First-principles data

Within rev-vdW-DF2, Zr(NMe2)4 adsorbed on bare Ta(110) (undissociated, 0.81 molecules/nm²) is found to have a shortest N_ads–Ta_surf bond distance of 2.27 Å.
the Σ5 (001) twist grain boundary in rock-salt HfN was studied in GGA-PBEsol (remark: not checked against measurements; the cut leaves faces that lie above the crystal's plain ones), where its separation energy equals 1.70 J m-2.
Within ωB97M-V//ωB97X-D3(BJ), gaseous CrOF2 (name: difluorooxochromium) (remark: not checked against measurements; the double hybrid and the other functionals disagree; spin-contaminated) is found to have a vertical photodetachment energy of the anion of 2.96 eV.
silicon and tin co-doped ZrO2, monoclinic P21/c polymorph, 6.25% and 6.25% of cation sites respectively (zero external stress, random alloy modelled by one Zr28Si2Sn2O64 SQS) was studied in GGA-PBEsol (remark: not checked against measurements; a more distorted form of the stress-free monoclinic phase is lower), where its tr(ε∞)/3 equals 5.17.
SiI adsorbed on Si-terminated IrSi(011) (axes b < a < c) was studied in rev-vdW-DF2 (remark: an adsorbate has partly split; some starts fell apart, so it may be short-lived), where its smallest bond length between Si of the adsorbate and Ir of the surface equals 2.33 Å, its smallest bond length between I of the adsorbate and Si of the surface equals 2.57 Å and its r(Si–I) within the adsorbate equals 3.10 Å.
Within r²SCAN, interstitial N atom at an intrinsic stacking fault (ISF) on (111) in Ir (iridium) (space group #225) (remark: not checked against measurements) is found to have a ΔE_seg, most favourable site in the fault, negative values favouring segregation of -0.077 eV.
Within r²SCAN-D4//ωB97X-D3(BJ), gaseous Si(GeH3)Cl3 (name: trichloro(germyl)silane) (remark: this method's mean absolute error is over its lab check's limit) is found to have an IP_vert of 10.13 eV.
Within HSE06-D3(BJ)//r²SCAN+rVV10, the reaction O-Hf(C5H5)(NMe2)2* + H2O → O-Hf(NMe2)2(OH)* + CpH (co-reactant's ligand exchange; following O-H* + HfCp(NMe2)3 → O-Hf(C5H5)(NMe2)2* + HNMe2; the grafted Hf is bonded to one O of the surface) on OH-terminated α-cristobalite SiO2(101), 4.9 single SiOH/nm² (lateral cell area of 1.63 nm²) (remark: r2SCAN+rVV10 missed its lab check on barriers; a higher saddle may lie on the way) is found to have a ΔE‡ (from the adsorbed state) of 1.19 eV, a transition-state energy relative to the separated reactants of 0.43 eV and a barrier for the back reaction of the adsorbed products of 0.70 eV.
B19 MoIr (space group Pmma) ((110) top surface, current in that plane and perpendicular to [001], single crystal with fully diffuse surfaces) was studied in r²SCAN + a Boltzmann size-effect model (remark: not checked against measurements; its bulk resistivity comes from a calculation that missed its lab check; the phonons aren't converged), where its ρ(295 K) of a square wire, w = h = 5 nm equals 24.5 μΩ cm, its ρ(295 K) of a square wire, w = h = 10 nm equals 17.8 μΩ cm and its ρ(295 K) of a square wire, w = h = 20 nm equals 14.4 μΩ cm.
Within r²SCAN-D4//ωB97X-D3(BJ), the homogeneous gas reaction in which MoO2Cl2 and SiH2Cl2 swap ligands to yield MoH(O)2Cl and SiHCl3 (remark: not checked against measurements) is found to have a heat of reaction ΔH at 298 K of 43.8 kJ mol⁻¹.
the [010](302) symmetrical tilt boundary in rutile-type SnO2 was studied in r²SCAN (remark: not checked against measurements; a lower structure may exist), where its grain-boundary energy, γGB equals 1.882 J m-2 and its grain-boundary free volume per unit area equals 0.15 Å.
Within RPBE//rev-vdW-DF2, the reaction H2* + Br* → HBr* + H* on Mo/N-terminated β-Mo2N(001) (remark: not checked against measurements) is found to have a ΔEr (each adsorbed species calculated separately) of 1.68 eV.
the gas-phase dissociation Rh(CO)(CNMe) → Rh(CO) + CNMe (CNMe: methyl isocyanide) was studied in ωB97M-V//ωB97X-D3(BJ) (remark: not checked against measurements), where its bond dissociation energy D_0 equals 1.66 eV.
Within r²SCAN, hafnium at the tellurium position in alpha-tellurium(IV) oxide (space group #92) (remark: this charge state isn't settled) is found to have a Hf–O nearest-neighbour bond length for charge +3 of 2.06 Å, a Hf displacement from the ideal lattice site, charge state +3 of 0.91 Å, a Hf–O nearest-neighbour bond length for charge 0 of 1.92 Å, a Hf displacement from the ideal lattice site, charge state 0 of 0.01 Å, a Hf–O nearest-neighbour bond length for charge -2 of 1.99 Å and a Hf displacement from the ideal lattice site, charge state -2 of 0.18 Å.
gaseous NiCl(OH) (name: chloro(hydroxo)nickel) was studied in CCSD(T)//ωB97X-D3(BJ) (remark: not checked against measurements), where its IP_vert equals 11.10 eV, its adiabatic IP equals 11.05 eV, its electron affinity at the fixed neutral geometry equals 2.20 eV, its adiabatic electron affinity (AEA) equals 2.38 eV and its vertical photodetachment energy of the anion equals 2.61 eV.
scission of surface-bound COH into surface-bound OH and a carbon adatom on Mo(111) was studied in harmonic transition-state theory on r²SCAN+rVV10//rev-vdW-DF2 (remark: the same calculation in rev-vdW-DF2 missed its lab check on barriers), where its log10(k1/s⁻¹), forward step, T = 200 °C equals 9.5, its log10(k1/s⁻¹), forward step, T = 300 °C equals 10.1, its log10(k1/s⁻¹), forward step, T = 400 °C equals 10.6 and its lg(k_rev/s⁻¹) at 300 °C, site-normalised, unit coverages equals -2.3.
an interstitial O2 molecule in amorphous Ga-Zn oxide (Ga:Zn = 1:5) (at a site beside a void where it rests at charge 0 as a triplet O2 molecule, with O bonded to Zn at 2.44 Å, and O bonded to Zn at 2.40 Å) was studied in r²SCAN (remark: a learned potential made the glass; not checked against measurements, and a related check on crystals missed; one site in one model), where its effective electron–electron correlation energy U equals 0.05 eV.
Within HSE06 (relaxed in HSE06), V_O in a-In-Ga-Zn-O (In:Ga:Zn = 3:1:1) (168-atom supercell, sample 6, EF at the CBM, referenced to ½O2) (remark: a learned potential made the glass; not checked against measurements) is found to have a formation energy E^f[X^q] of the lowest-energy site, q = +2 of 1.63 eV and a formation energy E^f[X^q] of the lowest-energy site, q = 0 of 2.29 eV.
Within HSE06 on r²SCAN+rVV10 geometries, hexagonal GaN (layered, sheets fixed flat) with an average Sc cation-site occupancy of 25% and the dopants in successively filled adjacent layers perpendicular to c (no external stress, supercell composition Ga36Sc12N48) (remark: this method missed its lab check) is found to have a computed band gap (counting any defect levels) of 2.39 eV.
diffusion of O toward the bulk at the Ni/Si-terminated NiSi(111) surface (axes b < a < c, 1.3 O atoms/nm², from its most stable site on the surface to that up to 2.15 Å deep) was studied in BEEF-vdW on rescaled rev-vdW-DF2 geometries (remark: not checked against measurements; the saddle leads to a state with a displaced host atom), where its effective barrier for the overall process, ZPE not included equals 3.66 eV.
Within HSE, H_i near the interface of Al0.25Ga0.75As grown pseudomorphically on GaAs(001) (5.6 Å into the Al0.25Ga0.75As from interface 1, bonded to 1 As + 1 Ga at charge +1, bonded to 1 Al at charge -1) (remark: one site in one model; shallow levels aren't counted) is found to have a lowest-energy charge state with the Fermi level at the GaAs valence band edge of 1 e and a most stable defect charge when the Fermi energy is at the bottom of the GaAs conduction band of -1 e.
Within ωB97M-V//ωB97X-D3(BJ), the gas-phase dissociative ionization e⁻ + Ge(iPr)Cl3 → GeCl3⁺ + iPr + 2 e⁻ (remark: not checked against measurements) is found to have a reaction threshold energy from thermochemistry at 0 K of 11.63 eV.
triclinic IrTe2 (space group P-1) (r2SCAN structure, axes a < b < c) was studied in r²SCAN+SOC (remark: without dispersion, so weakly bound layers or chains may lie too far apart), where its ratio λ/⟨σ⟩ of mean free path to direction-averaged conductivity (constant λ) equals 31.4 ×10⁻¹⁶ Ω m².
A Hf atom (in C6H18HfN3; bonded to 3 N, and to 2 S of the surface) of the adsorbed product of the step S-H* + Hf(NMe2)4 → S-Hf(NMe2)3* + HNMe2 on zinc-blende ZnS(110), with one H2S for each top Zn, a third of them split into SH and H (surface coverage 0.82 nm⁻²) was studied in HSE06 ΔSCF on r²SCAN+rVV10 geometries (remark: not checked against measurements; the surface is metastable, as it has a lower form; the product may have lower forms; less sure for a transition metal in a compound), where its BE(Hf 4f7/2) − BE(Hf 4f7/2, Hf bonded to 4 N in gaseous Hf(NMe2)4) equals -0.17 eV.